SrLi₄ [P6₃/mmc, no. 194]
functional: GGA-PBEsol
remark: doubtful: it includes the strain energy of another functional's geometry
energy of formation: 0.00 eV per atom